{"compound": "cubic indium sesquioxide", "system": "interstitial gold diffusion, path: the lowest for long-range travel, charge +3", "method": "r2SCAN", "remark": "not checked against measurements", "migration energy Em at ΔV/V0 = -1.5% (hydrostatic) [eV]": 1.409, "migration energy Em at ΔV/V0 = +1.5% (hydrostatic) [eV]": 1.394, "migration energy at -2% biaxial strain in the (001) plane for the most favorable orientation [eV]": 1.370, "migration energy at +2% biaxial strain in the (001) plane for the most favorable orientation [eV]": 1.323, "diffusion barrier for the most favourable orientation under uniaxial [110] loading, strain -1% [eV]": 1.392, "diffusion barrier for the most favourable orientation under uniaxial [110] loading, strain +1% [eV]": 1.402}
{"compound": "monoclinic zirconium oxide", "system": "interstitial arsenic diffusion, path: the lowest for long-range travel within one plane, charge -1", "method": "r2SCAN", "remark": "a rival form or path lies close; not checked against measurements", "migration energy Em at ΔV/V0 = -1.5% (hydrostatic) [eV]": 2.073, "migration energy Em at ΔV/V0 = +1.5% (hydrostatic) [eV]": 1.450, "diffusion barrier at +2% equibiaxial strain in the (001) plane [eV]": 1.702, "activation energy for migration with uniaxial stress along [100] giving -1% strain [eV]": 1.901, "activation energy for migration with uniaxial stress along [100] giving +1% strain [eV]": 1.660}
{"compound": "o-hafnium dioxide", "space_group": "Pca2₁", "system": "diffusion of the Si_Hf-V_Hf complex, path: the lowest for long-range travel along one line, charge -4", "method": "r2SCAN", "remark": "a rival form or path lies close; it may have changed its form; not checked against measurements", "migration energy Em at ΔV/V0 = -1.5% (hydrostatic) [eV]": 3.306, "diffusion barrier at +2% equibiaxial strain in the (001) plane [eV]": 3.829, "activation energy for migration with uniaxial stress along [100] giving -1% strain [eV]": 3.456}
{"compound": "beta-gallia", "system": "diffusion of the N_O-V_O complex, path: the lowest for long-range travel along one line, charge -1", "method": "r2SCAN", "remark": "a rival form or path lies close; a doubtful electronic state; not checked against measurements", "migration energy Em at ΔV/V0 = -1.5% (hydrostatic) [eV]": 3.982, "migration energy Em at ΔV/V0 = +1.5% (hydrostatic) [eV]": 3.854, "diffusion barrier at -2% equibiaxial strain in the (001) plane [eV]": 3.992, "diffusion barrier at +2% equibiaxial strain in the (001) plane [eV]": 3.689, "activation energy for migration with uniaxial stress along [100] giving -1% strain [eV]": 3.859, "activation energy for migration with uniaxial stress along [100] giving +1% strain [eV]": 3.982}
{"compound": "magnesia", "system": "interstitial aluminum diffusion, path: the lowest for long-range travel, charge +3", "method": "r2SCAN", "remark": "not checked against measurements", "migration energy Em at ΔV/V0 = -1.5% (hydrostatic) [eV]": 1.222, "migration energy Em at ΔV/V0 = +1.5% (hydrostatic) [eV]": 1.215, "migration energy at -2% biaxial strain in the (001) plane for the most favorable orientation [eV]": 1.133, "diffusion barrier for the most favourable orientation under uniaxial [110] loading, strain -1% [eV]": 1.199, "diffusion barrier for the most favourable orientation under uniaxial [110] loading, strain +1% [eV]": 1.206}
{"compound": "MnP-type NiSi", "space_group": "Pnma", "system": "Cr migration by the vacancy mechanism, path: the lowest for long-range travel along one line, on Ni's site, paired with a vacancy of Ni", "method": "PBEsol", "remark": "a rival form or path lies close; not checked against measurements", "migration energy Em at ΔV/V0 = -1.5% (hydrostatic) [eV]": 2.364, "migration energy Em at ΔV/V0 = +1.5% (hydrostatic) [eV]": 2.242, "diffusion barrier at -2% equibiaxial strain in the (001) plane [eV]": 2.659, "diffusion barrier at +2% equibiaxial strain in the (001) plane [eV]": 1.965, "activation energy for migration with uniaxial stress along [100] giving -1% strain [eV]": 2.431, "activation energy for migration with uniaxial stress along [100] giving +1% strain [eV]": 2.165}
{"compound": "4H-silicon carbide", "system": "interstitial tin diffusion, path: the lowest for long-range travel within one plane, charge 0", "method": "r2SCAN", "remark": "depends on the cell's size; a rival form or path lies close; not checked against measurements", "migration energy Em at ΔV/V0 = -1.5% (hydrostatic) [eV]": 2.809, "migration energy Em at ΔV/V0 = +1.5% (hydrostatic) [eV]": 2.779, "diffusion barrier at -2% equibiaxial strain in the (001) plane [eV]": 2.054, "diffusion barrier for the most favourable orientation under uniaxial [100] loading, strain -1% [eV]": 2.704, "diffusion barrier for the most favourable orientation under uniaxial [100] loading, strain +1% [eV]": 3.030}
{"compound": "bixbyite yttrium(III) oxide", "system": "interstitial fluorine diffusion, path: the lowest for long-range travel, charge -1", "method": "r2SCAN", "remark": "a rival form or path lies close; not checked against measurements", "migration energy Em at ΔV/V0 = -1.5% (hydrostatic) [eV]": 1.925, "migration energy Em at ΔV/V0 = +1.5% (hydrostatic) [eV]": 1.849, "migration energy at -2% biaxial strain in the (001) plane for the most favorable orientation [eV]": 1.767, "migration energy at +2% biaxial strain in the (001) plane for the most favorable orientation [eV]": 1.711, "diffusion barrier for the most favourable orientation under uniaxial [110] loading, strain -1% [eV]": 1.864, "diffusion barrier for the most favourable orientation under uniaxial [110] loading, strain +1% [eV]": 1.827}
{"compound": "diamond-cubic Ge", "space_group": "Fd-3m", "system": "Pd migration by the interstitial mechanism, path: the lowest for long-range travel, charge 0", "method": "r2SCAN", "remark": "this method missed its lab check", "migration energy Em at ΔV/V0 = -1.5% (hydrostatic) [eV]": 0.075, "migration energy Em at ΔV/V0 = +1.5% (hydrostatic) [eV]": 0.114, "migration energy at -2% biaxial strain in the (001) plane for the most favorable orientation [eV]": 0.050, "migration energy at +2% biaxial strain in the (001) plane for the most favorable orientation [eV]": 0.116, "diffusion barrier for the most favourable orientation under uniaxial [110] loading, strain -1% [eV]": 0.080, "diffusion barrier for the most favourable orientation under uniaxial [110] loading, strain +1% [eV]": 0.097}
{"compound": "rock-salt TiC", "space_group": "Fm-3m", "system": "F migration by the interstitial mechanism, path: the lowest for long-range travel", "method": "PBEsol", "remark": "a rival form or path lies close; not checked against measurements", "migration energy Em at ΔV/V0 = -1.5% (hydrostatic) [eV]": 4.955, "migration energy Em at ΔV/V0 = +1.5% (hydrostatic) [eV]": 4.813, "migration energy at -2% biaxial strain in the (001) plane for the most favorable orientation [eV]": 4.795, "migration energy at +2% biaxial strain in the (001) plane for the most favorable orientation [eV]": 4.450, "diffusion barrier for the most favourable orientation under uniaxial [100] loading, strain -1% [eV]": 4.771, "diffusion barrier for the most favourable orientation under uniaxial [100] loading, strain +1% [eV]": 4.774}
{"compound": "cubic diamond (carbon)", "system": "interstitial chlorine diffusion, path: the lowest for long-range travel, charge +1", "method": "r2SCAN", "remark": "this method missed its lab check", "migration energy Em at ΔV/V0 = -1.5% (hydrostatic) [eV]": 0.682, "migration energy Em at ΔV/V0 = +1.5% (hydrostatic) [eV]": 0.683, "migration energy at +2% biaxial strain in the (001) plane for the most favorable orientation [eV]": 0.382, "diffusion barrier for the most favourable orientation under uniaxial [110] loading, strain -1% [eV]": 0.672, "diffusion barrier for the most favourable orientation under uniaxial [110] loading, strain +1% [eV]": 0.793}
{"compound": "HZO", "space_group": "Pc", "system": "interstitial manganese diffusion, an ordered alloy, path: the lowest for long-range travel along one line, charge +3", "method": "r2SCAN", "remark": "a rival form or path lies close; the supercell may bias an open shell's anisotropy; not checked against measurements", "migration energy Em at ΔV/V0 = -1.5% (hydrostatic) [eV]": 2.548, "migration energy Em at ΔV/V0 = +1.5% (hydrostatic) [eV]": 2.389, "diffusion barrier at -2% equibiaxial strain in the (001) plane [eV]": 2.549, "diffusion barrier at +2% equibiaxial strain in the (001) plane [eV]": 2.350, "activation energy for migration with uniaxial stress along [100] giving -1% strain [eV]": 2.513, "activation energy for migration with uniaxial stress along [100] giving +1% strain [eV]": 2.395}
{"compound": "rutile germanium oxide", "system": "diffusion of the Ti_Ge-V_Ge complex, path: the lowest for long-range travel along one line, charge -4", "method": "r2SCAN", "remark": "a rival form or path lies close; not checked against measurements", "migration energy Em at ΔV/V0 = -1.5% (hydrostatic) [eV]": 3.597, "migration energy Em at ΔV/V0 = +1.5% (hydrostatic) [eV]": 3.473, "diffusion barrier at -2% equibiaxial strain in the (001) plane [eV]": 3.567, "diffusion barrier at +2% equibiaxial strain in the (001) plane [eV]": 3.399, "diffusion barrier for the most favourable orientation under uniaxial [100] loading, strain -1% [eV]": 3.433, "diffusion barrier for the most favourable orientation under uniaxial [100] loading, strain +1% [eV]": 3.418}
{"compound": "cubic boron arsenide", "system": "interstitial chlorine diffusion, path: the lowest for long-range travel, charge +1", "method": "r2SCAN", "remark": "not checked against measurements", "migration energy Em at ΔV/V0 = -1.5% (hydrostatic) [eV]": 1.642, "migration energy Em at ΔV/V0 = +1.5% (hydrostatic) [eV]": 1.592, "migration energy at -2% biaxial strain in the (001) plane for the most favorable orientation [eV]": 1.317, "migration energy at +2% biaxial strain in the (001) plane for the most favorable orientation [eV]": 1.418, "diffusion barrier for the most favourable orientation under uniaxial [110] loading, strain -1% [eV]": 1.659, "diffusion barrier for the most favourable orientation under uniaxial [110] loading, strain +1% [eV]": 1.649}
{"compound": "theta-tantalum mononitride", "space_group": "P6̄m2", "system": "diffusion of the Ga_Ta-V_Ta complex, path: the lowest for long-range travel within one plane", "method": "PBEsol", "remark": "a rival form or path lies close; a doubtful electronic state; not checked against measurements", "migration energy Em at ΔV/V0 = -1.5% (hydrostatic) [eV]": 3.229, "migration energy Em at ΔV/V0 = +1.5% (hydrostatic) [eV]": 2.975, "diffusion barrier at -2% equibiaxial strain in the (001) plane [eV]": 3.268, "diffusion barrier at +2% equibiaxial strain in the (001) plane [eV]": 2.861, "diffusion barrier for the most favourable orientation under uniaxial [100] loading, strain -1% [eV]": 3.114, "diffusion barrier for the most favourable orientation under uniaxial [100] loading, strain +1% [eV]": 3.061}
{"compound": "aluminum", "system": "diffusion of the Ag_Al-V_Al complex, path: the lowest for long-range travel", "method": "PBEsol", "remark": "this method missed its lab check", "migration energy Em at ΔV/V0 = -1.5% (hydrostatic) [eV]": 0.617, "migration energy Em at ΔV/V0 = +1.5% (hydrostatic) [eV]": 0.566, "migration energy at -2% biaxial strain in the (111) plane for the most favorable orientation [eV]": 0.608, "migration energy at +2% biaxial strain in the (111) plane for the most favorable orientation [eV]": 0.528, "diffusion barrier for the most favourable orientation under uniaxial [100] loading, strain -1% [eV]": 0.583, "diffusion barrier for the most favourable orientation under uniaxial [100] loading, strain +1% [eV]": 0.552}